hexagonal niobium ditelluride (P63/mmc) was studied in r²SCAN+rVV10, where its Nb 4d orbital occupancy per atom equals 4.3, its occupied Nb 4d band center relative to the Fermi level equals -2.51 eV, its Te 5s orbital occupancy per atom equals 1.8, its occupied Te 5s band center relative to the Fermi level equals -11.35 eV, its Te 5p orbital occupancy per atom equals 4.2 and its occupied Te 5p band center relative to the Fermi level equals -3.01 eV.
Within DFT-r2SCAN, orthorhombic Co2LaBC (Cmcm) is found to have a La 5d orbital occupancy per atom of 2.3, an occupied La 5d band center relative to the Fermi level of -3.63 eV, a La 4f orbital occupancy per atom of 0.2, an occupied La 4f band center relative to the Fermi level of -2.37 eV, a Co 3d orbital occupancy per atom of 7.7 and an occupied Co 3d band center relative to the Fermi level of -2.22 eV.
monoclinic ULi2Te3 (C2/m) was studied in r²SCAN+rVV10, where its U 6d orbital occupancy per atom equals 2.5, its U 5f orbital occupancy per atom equals 3.0, its occupied U 5f band center relative to the Fermi level equals -0.82 eV, its Te 5s orbital occupancy per atom equals 1.7, its occupied Te 5s band center relative to the Fermi level equals -10.64 eV and its Te 5p orbital occupancy per atom equals 4.6.
Within DFT-r2SCAN, orthorhombic La4O4Te3 (Amm2) is found to have a Te 5s orbital occupancy per atom of 1.8, a VBM-referenced center of mass of the occupied Te 5s partial DOS of -10.92 eV, a Te 5p orbital occupancy per atom of 4.4 and a VBM-referenced center of mass of the occupied Te 5p partial DOS of -2.46 eV.
Within DFT-r2SCAN, monoclinic RuTe2O6 (P21/c) is found to have a Ru 4d orbital occupancy per atom of 5.9, a VBM-referenced center of mass of the occupied Ru 4d partial DOS of -3.61 eV, a Te 5s orbital occupancy per atom of 1.4, a VBM-referenced center of mass of the occupied Te 5s partial DOS of -9.38 eV, a Te 5p orbital occupancy per atom of 1.9 and a VBM-referenced center of mass of the occupied Te 5p partial DOS of -5.32 eV.
Sc4Ru3Ge (R-3m) was studied in DFT-r2SCAN, where its Ge 4p orbital occupancy per atom equals 3.2 and its occupied Ge 4p band center relative to the Fermi level equals -2.98 eV.
GaTa2C MAX phase was studied in DFT-r2SCAN, where its C 2p orbital occupancy per atom equals 3.2 and its occupied C 2p band center relative to the Fermi level equals -5.42 eV.
cubic GaPtPdHf (F-43m) was studied in DFT-r2SCAN, where its Hf 5d orbital occupancy per atom equals 2.9, its occupied Hf 5d band center relative to the Fermi level equals -3.58 eV, its Pd 4d orbital occupancy per atom equals 9.3, its occupied Pd 4d band center relative to the Fermi level equals -3.76 eV, its Pt 5d orbital occupancy per atom equals 8.9 and its occupied Pt 5d band center relative to the Fermi level equals -4.16 eV.
orthorhombic RhNi14Ge (Amm2) was studied in DFT-r2SCAN, where its Ge 4p orbital occupancy per atom equals 3.1 and its occupied Ge 4p band center relative to the Fermi level equals -5.09 eV.
Within DFT-r2SCAN, tetragonal Mn2ErGe2 (I4/mmm) is found to have an Er 5d orbital occupancy per atom of 2.1, an occupied Er 5d band center relative to the Fermi level of -2.94 eV, a Mn 3d orbital occupancy per atom of 5.6, an occupied Mn 3d band center relative to the Fermi level of -3.09 eV, a Ge 4s orbital occupancy per atom of 1.4 and an occupied Ge 4s band center relative to the Fermi level of -9.46 eV.
Within DFT-r2SCAN, orthorhombic Cu10LaSr (Pmmm) is found to have a La 5d orbital occupancy per atom of 2.5, an occupied La 5d band center relative to the Fermi level of -2.83 eV, a La 4f orbital occupancy per atom of 0.2, an occupied La 4f band center relative to the Fermi level of -2.55 eV, a Cu 3d orbital occupancy per atom of 9.8 and an occupied Cu 3d band center relative to the Fermi level of -3.16 eV.
orthorhombic ZnAgCu (Imm2) was studied in DFT-r2SCAN, where its Cu 3d orbital occupancy per atom equals 9.8, its occupied Cu 3d band center relative to the Fermi level equals -3.01 eV, its Ag 4d orbital occupancy per atom equals 9.9, its occupied Ag 4d band center relative to the Fermi level equals -5.26 eV, its Zn 3d orbital occupancy per atom equals 10 and its occupied Zn 3d band center relative to the Fermi level equals -7.73 eV.